Simulation summary

Crystal	Symmetry	Theory	Cell parameter a [Å]	c [Å]
CGe6Si3	I-4m2	r2SCAN	3.807	27.05